DFT results

rhombohedral LaAlO3 (space group R-3c), vacancy of Al next to a vacancy of O
functional: HSE
remark: a level of v_Al–v_O may be missing
transition level above valence band (-1/-2): 4.29 eV
transition level below conduction band (-1/-2): 1.17 eV
transition level above valence band (-2/-3): 4.70 eV
transition level below conduction band (-2/-3): 0.76 eV

RaHg2F8 (space group I422)
functional: r²SCAN
field gradient Vzz (Hg): 23.5 ×10²¹ V/m²
field gradient's asymmetry (Hg): 0.37
quadrupole coupling size (Hg): 220 MHz
highest NQR line (Hg): 113 MHz